Q: What does optB88-vdW//rev-vdW-DF2 give for the reaction SiN(C(CH3)(NCH3))(CH3)* → Me-amd* + Si* on Ni-terminated δ-Ni2Si(100) (axes b < a < c) (Me-amd: N,N'-dimethylacetamidinate) (remark: the same calculation in rev-vdW-DF2 missed its lab check; the surface itself rearranges)?
A: The activation barrier relative to the adsorbed reactant is 0.63 eV.

Q: What does ωB97M-V//ωB97X-D3(BJ) give for the entrance-channel complex of the gas-phase SiH3N(CH3)2 + HCOOH → SiH3OCHO + HN(CH3)2 protolysis (multiplicity: singlet) (remark: not checked against measurements)?
A: The enthalpy relative to the separated reactants at 298 K is -39.3 kJ/mol.

Q: What does r2SCAN ΔSCF give for In on Si's site next to Sb on Si's site in diamond cubic Si [Fd-3m] (charge 0, atom: In with 3 Si at 2.50 Å and 1 Sb at 2.74 Å, part of the defect) (remark: such values missed their lab check, which had only other elements; one k-point can split like atoms by about 0.3 eV)?
A: The In 3d core-level binding energy shift relative to substitutional In on the Si site in charge state -1 is 0.59 eV, the initial-state In 3d binding-energy shift with respect to the In_Si defect with charge -1 is 0.56 eV and the In 3d XPS shift due to final-state effects (referenced to indium substituting for silicon in the -1 charge state) is 0.03 eV.

Q: What does CCSD(T)//ωB97X-D3(BJ) give for gas-phase negative ion formation via e⁻ + TiCl3 → TiCl2 + Cl⁻ (remark: not checked against measurements)?
A: The 0 K thermochemical limit for the reaction is 1.04 eV.

Q: What does HSE06 (partly with r2SCAN force constants) + T-matrix and Boltzmann transport give for fluorine incorporated on the nitrogen sublattice (F_N) in wurtzite GaN (zero net charge, vacancy-interstitial-type complex with fluorine off-center, concentration 1x10^20 cm^-3) (remark: the same calculation in r2SCAN missed its lab check; rough, as an atom is too loosely held to be harmonic)?
A: The lattice thermal conductivity perpendicular to the c axis at room temperature is 78.8 W/mK and the lattice thermal conductivity along the c axis at room temperature is 76.6 W/mK.

Q: What does transition-state theory on r2SCAN+rVV10 give for one H2O molecule in glassy HfSiO4 (remark: not checked against measurements; a learned potential made the glass; for the intact gas, which may also react with the glass; uncertain by an order of magnitude or more; a real film may be far more permeable; in some cells a lower path may be missing, or the barrier is only a lower bound for its path, or the gas only turns or shifts at the saddle, or one of the path's saddles is unconfirmed, so the barrier may be too low)?
A: The log₁₀[P/(mol m⁻¹ s⁻¹ Pa⁻¹)] for the dilute gas at 200 °C, 5-cell median is -20.1, the log₁₀[P/(mol m⁻¹ s⁻¹ Pa⁻¹)] for the dilute gas at 400 °C, 5-cell median is -18.8 and the log₁₀[P/(mol m⁻¹ s⁻¹ Pa⁻¹)] for the dilute gas at 900 °C, 5-cell median is -17.4.

Task: estimate the HSE06 (partly with r2SCAN force constants) + T-matrix and Boltzmann transport result for silicon incorporated on the boron sublattice (Si_B) in zinc blende BP ([defect] = 1×10²⁰ cm⁻³, q = +1, ignoring scattering from mobile carriers) (remark: the same calculation in r2SCAN missed its lab check on dopants that give free carriers).
Answer: mean phonon-defect scattering rate τ⁻¹ at a frequency of 1.5 THz 0.021 ns⁻¹, mean phonon-defect scattering rate τ⁻¹ at a frequency of 2 THz 0.068 ns⁻¹, mean phonon-defect scattering rate τ⁻¹ at a frequency of 3 THz 0.39 ns⁻¹, mean phonon-defect scattering rate τ⁻¹ at a frequency of 4 THz 1.6 ns⁻¹, mean phonon-defect scattering rate τ⁻¹ at a frequency of 6 THz 39 ns⁻¹ and mean phonon-defect scattering rate τ⁻¹ at a frequency of 8 THz 100 ns⁻¹

Q: What does ωB97M-V//ωB97X-D3(BJ) give for gaseous SnEt2 (name: diethyltin)?
A: The cation relaxation energy (E_relaxed − E_neutral geometry) is -0.37 eV and the E(anion//anion) − E(anion//neutral) is -0.08 eV.

Q: What does HSE06 on r2SCAN+rVV10 geometries give for wurtzite AlN with Y on 16.7% of the cation sites, with the dopants filling adjacent basal planes in turn (stress-free, Al40Y8N48 cell, lowest unconstrained path found for polarization reversal in 48 formula units) (remark: not checked against measurements)?
A: The energy barrier for polarization reversal is 49.9 meV per formula unit.

Q: What does r2SCAN give for Cl at the coincidence interface of Cu(111) with β-Si3N4(0001) (one solute atom per 0.50 nm², matched at 9:1 surface cells, rotated by 0°, Si3N4 strained by -0.3% and -0.3%) (remark: not checked against measurements; an idealized interface, with no sites tried inside the Si3N4)?
A: The min E_seg vs. substitutional solute in bulk Cu (E_seg < 0: segregation favored) is -1.59 eV.

Q: What does harmonic transition-state theory on optB88-vdW//rev-vdW-DF2 give for splitting of Ti(NH2)(HI)I3* into Ti(NH2)I3* + HI* on the mixed nitrogen/titanium-terminated TiN(100) surface (remark: the same calculation in rev-vdW-DF2 missed its lab check on barriers; a pose with a barely broken bond is lower; the path may rise further; only an estimate, as no saddle converged)?
A: The 200 °C forward rate constant, log10(k/s⁻¹) is 12.2, the 300 °C forward rate constant, log10(k/s⁻¹) is 12.2 and the 400 °C forward rate constant, log10(k/s⁻¹) is 12.2.

Q: What does r2SCAN+rVV10 give for one C atom on free-standing monolayer h-BN with a divacancy (at the maximum of the minimum-energy path through the sheet) (remark: the top is a crossing of two spin states, not a saddle)?
A: The computed band gap at Γ for a periodic sheet of 70 atoms is 0.95 eV.

Q: What does LDA on r2SCAN+rVV10 geometries give for an unsupported (11-20) slab of corundum-type α-Al2O3 (space group R-3c) containing 6 cation layers (orientation referred to a 4.8 Å × 4.8 Å × 13.0 Å cell, in-plane strain ε_xx = ε_yy = -2%, uncovered faces) (remark: not checked against measurements)?
A: The surface formation energy (mean of both faces, relative to the equally strained crystal) is 2.46 J/m², the energy relative to the bulk α (corundum, R-3c) phase without strain is 457.3 meV per cation, the energy of the equally strained crystal that it was cut from relative to the bulk α (corundum, R-3c) phase without strain is 20.4 meV per cation and the absolute vacuum-level difference between the two surfaces is 0.00 eV.

Task: estimate the HISS result for an N vacancy with added F near the interface of SiO2 on the polar faces of GaN (depth 1.3 Å in the GaN, Ga-polar (0001) face against SiO2, interface 1) (remark: one site in one model; a metastable level in HSE06; its depth differs with its charge; the same calculation in HSE06 missed its lab check).
Answer: +2/+1 CTL relative to the GaN VBM 2.58 eV and +1/0 CTL relative to the GaN VBM 2.47 eV

Task: estimate the optB88-vdW//r2SCAN+rVV10 result for an inhibitor layer of acetic acid (bound by AcOH → C2H3O2* + ½ H2) on bare (111) face of copper (1.48 nm² surface unit cell) (remark: r2SCAN+rVV10 missed its lab check on layers' densities and losses).
Answer: differential adsorption reaction energy per molecule, 0 → 0.7 molecules/nm² (negative = exothermic) -0.62 eV, differential adsorption reaction energy per molecule, 0.7 → 1.3 molecules/nm² (negative = exothermic) -0.73 eV, differential adsorption reaction energy per molecule, 1.3 → 2 molecules/nm² (negative = exothermic) -0.78 eV, differential adsorption reaction energy per molecule, 2 → 2.7 molecules/nm² (negative = exothermic) -0.68 eV, differential adsorption reaction energy per molecule, 2.7 → 4 molecules/nm² (negative = exothermic) -0.79 eV and differential adsorption reaction energy per molecule, 4 → 4.7 molecules/nm² (negative = exothermic) -0.70 eV

Q: What does r2SCAN give for Chevrel-phase NaMo6Se8?
A: The hexagonal lattice constant a is 9.710 Å and the c (hexagonal axes) is 11.806 Å.

Task: estimate the RPBE on r2SCAN geometries result for the recoil ejection of Al from the surface of uncovered Al(111) substrate (kick 50° from the outward normal at a random open azimuth to the Al atom, which has 9 Al-Al bonds to the surface and is outermost, 0.83 nm² cell at 0 K) (remark: the same calculation in r2SCAN missed its lab check on differences between elements' cohesive energies).
Answer: unrelaxed binding energy of Al (cost of removal as a neutral atom, all atoms fixed) 3.64 eV

Q: What does r2SCAN+rVV10 give for monoclinic Hf0.5Zr0.5O2, space group P21/c, doped with erbium (18.8% of cation sites) and containing 4.69% compensating oxygen vacancies (fully relaxed Hf13Zr13Er6O61 supercell, one special quasi-random structure) (remark: not checked against measurements)?
A: The shortest lattice parameter of the pseudocubic cell is 5.180 Å, the intermediate pseudocubic lattice parameter is 5.214 Å and the max(a_pc, b_pc, c_pc) is 5.322 Å.

Task: estimate the HSE06 ΔSCF on r2SCAN+rVV10 geometries result for an O atom (bonded to C and Si; one of 2 alike) of intact adsorbed Si(OEt)4 on hydroxylated monoclinic HfO2(-111) surface (2.3 terminal OH/nm², 2.3 bridging OH/nm²) (θ = 0.76 nm⁻²) (remark: its lab check passed, but had no case like this).
Answer: O 1s core-level binding energy (CLBE, from the surface's pre-adsorption vacuum level, aligned to one measured peak) 536.33 eV and E_B(O 1s) − E_B(substrate O 1s) 1.13 eV

Task: estimate the HSE06 on r2SCAN geometries result for a Ga atom (bonded to 4 O at 1.80 to 1.91 Å) in amorphous InGaZnO4 of low density (5.53 g/cm³) (defect-free, quenched sample 1) (remark: such values missed their lab check; a learned potential made the glass).
Answer: ⁷¹Ga QCC (C_Q) 20.4 MHz

Task: estimate the HSE06 on r2SCAN+rVV10 geometries result for a substrate-free ZrO2 film 6 cation layers thick, cut parallel to the (001) plane of the tetragonal P42/nmc crystal (Miller indices refer to a 3.6 × 3.6 × 5.2 Å cell, 2 O per 26 Å² cell on each surface replaced by 2 F each) (remark: not checked against measurements; it may have no barrier to the lower form; only metastable).
Answer: surface formation energy (mean of both faces, relative to the crystal and free HF and H2O at 0 K) -0.85 J/m², relative energy (references: monoclinic P21/c bulk, free HF and free H2O, 0 K) -132.2 meV per cation, ΔE_rxn per O exchanged for 2 F (clean-slab reference, HF consumed, H2O formed, negative if favored) -1.709 eV, absolute vacuum-level difference between the two surfaces 0.03 eV and ΔIP vs. bare film (bulk VBM reference, mean of both surfaces) 0.66 eV

Q: What does PBEsol give for a single Ru adatom on W(110) with Bi in a quarter of its top layer (remark: the same calculation in r2SCAN+rVV10 missed its lab check on metal adatoms; the adatom is metastable, as it's lower once it enters or rearranges the surface; probably depends on the cell's size; the added element's arrangement is assumed)?
A: The adatom binding energy relative to the free atom (negative = bound) is -6.531 eV.

Q: What does r2SCAN give for a Ga atom (neighbours O at 1.85, 1.89, 1.97 and 2.20 Å; H at 1.71 Å; nearest metal Ga at 2.82 Å; 1.71 Å from the defect) at an O vacancy holding one H (charge +1; as H on metal; the missing O was bonded to 1 In, 1 Ga and 1 Zn; nearest metals Zn at 1.7 Å, Ga at 2.0 Å, In at 2.6 Å, Ga at 3.1 Å and Ga at 3.2 Å) in a-InGaZnO (In:Ga:Zn = 1:3:2) (remark: such values missed their lab check; a learned potential made the glass)?
A: The ⁷¹Ga QCC (C_Q) is 19.4 MHz and the asymmetry η_Q of the quadrupole coupling tensor is 0.47.

Q: What does r2SCAN-D4/SMD//B3LYP-D4 give for the aqueous cleavage of the Si-O bond of Si(CH3)(OH)2-OSiH3 (a cluster model of a low-k organosilicate) by NH3 (3 further explicit waters, etchant at 1 mol/L, associative path) (remark: this method missed its lab check)?
A: The ΔG‡ at 25 °C (maximum rise in G from the reactants or any prior minimum) is 100.4 kJ/mol and the log10 of the reaction rate per bond in 1/s from the Eyring equation at 25 °C with 1 M etchant is -4.8.

Task: estimate the PBEsol result for [1-100] symmetric tilt grain boundary with (33-65) boundary plane in hcp Ru (remark: the same calculation in r2SCAN missed its lab check).
Answer: GBE (grain boundary energy) 2.010 J/m²

Q: What does r2SCAN give for Sb on Hf's site in HfZrO4 [Pc] (an ordered alloy, in its lowest form at each charge) (remark: not checked against measurements)?
A: The (+1/-1) thermodynamic transition level above the valence band edge is 2.50 eV, the dε(+1/-1)/dP, referenced to the VBM is 27 meV/GPa and the pressure dependence of the (+1/-1) level depth below E_C, d(E_C − E_T)/dP is -14 meV/GPa.

Q: What does LAK on r2SCAN geometries give for an O atom (bonded to 2 In, 1 Ga and 1 Zn; 3.84 Å from the defect) at an O vacancy holding two H (charge 0; as two H on metals; the missing O was bonded to 3 In and 1 Ga; nearest metals In at 2.2 Å, In at 2.2 Å, In at 2.2 Å, Ga at 2.3 Å and In at 3.1 Å) in a-InGaZnO (In:Ga:Zn = 4:1:1) (remark: such values missed their lab check; a learned potential made the glass)?
A: The ¹⁷O C_Q is -1.89 MHz.

Task: estimate the RPBE-D3//r2SCAN+rVV10 result for RuO4 adsorbed on α-cristobalite SiO2(101) with 4.9 × 10¹⁴ single silanols per cm² (not dissociated, surface concentration 0.61E14 cm-2) (remark: the same calculation in r2SCAN+rVV10 missed its lab check).
Answer: adsorption energy, negative when adsorption is favourable -0.40 eV

Q: What does LDA give for antipolar orthorhombic (Pbca) ZrO2 with Ge on 3.12% of the cation sites and uncompensated vacancies on 3.12% of the O sites (stress-free, one quasi-random Zr31GeO62 cell) (remark: not checked against measurements)?
A: The energy relative to the polar o-phase (Pca2_1) is -4.4 meV per formula unit.

Task: estimate the transition-state theory on HSE06-D3(BJ)//r2SCAN+rVV10 result for dichlorobis(cyclopentadienyl)hafnium adsorbed on β-Si3N4(0001) with surface group densities of 6.0 nm⁻² (OH) and 6.0 nm⁻² (NH) (1.50 nm² surface unit cell) (remark: not checked against measurements; the slab has a lower form).
Answer: Arrhenius activation energy for molecular desorption (250 °C) 0.77 eV, log10 k_des (k_des in s⁻¹) for desorption of the intact molecule at 150 °C 8.5, log10 k_des (k_des in s⁻¹) for desorption of the intact molecule at 250 °C 10.3, log10 k_des (k_des in s⁻¹) for desorption of the intact molecule at 350 °C 11.5 and log10 k_des (k_des in s⁻¹) for desorption of the intact molecule at 450 °C 12.3

Q: What does ωB97M-V/SMD//B3LYP-D4 give for the aqueous cleavage of the Si-N bond of Si(SiH3)2(NH2)-NHSiH3 (a cluster model of silicon-rich nitride) by acid hydrolysis with H3O⁺ (3 further explicit waters, etchant at 1 mol/L, associative path) (remark: this method missed its lab check; no saddle was found, so a constrained structure stands in for it)?
A: The electronic energy of TS3 (Si-N bond cleavage) relative to the separated reactants is -81.5 kJ/mol.

Task: estimate the optB88-vdW//rev-vdW-DF2 result for MoF3* → MoF2* + F* on the Si-terminated tetragonal MoSi2(112) surface (remark: the same calculation in rev-vdW-DF2 missed its lab check; further bonds break past the saddle).
Answer: activation barrier relative to the adsorbed reactant 0.04 eV